RPBE run on Sc substituting for Al at the Σ11 (113)[1-10] symmetric tilt grain boundary in L12 Al3Sc, solute coverage of 0.9 nm⁻² (remark: not checked against measurements) finished: segregation energy from the same sort of site in bulk Al3Sc (negative if bound) (most stable site) = -0.51 eV